DFT results

A vacancy paired with H in an interstitial position in carbon (C) (space group No. 227) (charge -1, spin 1, about C3v symmetry, nucleus: C with 4 C at 1.53 to 1.54 Å, 2.43 Å from the atom with the most spin, mean of 3 alike) was studied in PBEsol on HSE06 geometries, where its ¹³C Fermi contact term a equals 12.7 MHz, its b(¹³C) (where A∥ = a + 2b) equals 1.83 MHz and its ∫(ρ↑ − ρ↓) dV over the atom's Voronoi cell equals 0.028 electrons.
Interstitial N in 4H-SiC (space group P63mc) (4H polytype, charge +2, spin 1/2, about Cs symmetry, nucleus: C with 4 Si at 1.84 to 1.90 Å, 3.66 Å from the atom with the most spin, mean of 4 alike) was studied in HSE06 hybrid DFT, where its ¹³C Fermi contact term a equals 7.98 MHz, its b(¹³C) (where A∥ = a + 2b) equals 2.76 MHz, its ∫(ρ↑ − ρ↓) dV over the atom's Voronoi cell equals 0.023 electrons, its l = 0 projected spin population in the atom's PAW sphere equals 0.002 electrons and its atomic p spin population ρ_p (PAW sphere) equals 0.013 electrons.
Within DD-PBE0 on HSE06 geometries, C in an interstitial position paired with F in an interstitial position in silicon (Si) (charge 0, spin 1/2, about Cs symmetry, nucleus: C with 3 Si at 1.79 to 1.87 Å, part of the defect and with the most spin) (remark: sensitive to the k-mesh) is found to have a ¹³C Fermi contact term a of 44.5 MHz, a b(¹³C) (where A∥ = a + 2b) of 45.4 MHz and a ∫(ρ↑ − ρ↓) dV over the atom's Voronoi cell of 0.512 electrons.
Within r²SCAN on HSE06 geometries, a C dopant on an O site paired with a N dopant on an O site in alpha-aluminum oxide (charge +2, spin 1/2, about C1 symmetry, nucleus: C with 1 N at 1.41 Å, 1 O at 1.49 Å and 3 Al at 2.14 to 2.26 Å, part of the defect and with the most spin) (remark: in a test radical the isotropic part was over 25% off the all-electron value) is found to have a ¹³C Fermi contact term a of 136 MHz and a b(¹³C) (where A∥ = a + 2b) of 63.7 MHz.
Within PBEsol on HSE06 geometries, a C dopant on an O site paired with Cu in an interstitial position in α-quartz silicon dioxide (charge 0, spin 1/2, about C1 symmetry, nucleus: C with 2 Si at 1.76 Å and 1 Cu at 1.82 Å, part of the defect and with the most spin) is found to have a ¹³C Fermi contact term a of 53.8 MHz, a b(¹³C) (where A∥ = a + 2b) of 53.6 MHz and a ∫(ρ↑ − ρ↓) dV over the atom's Voronoi cell of 0.641 electrons.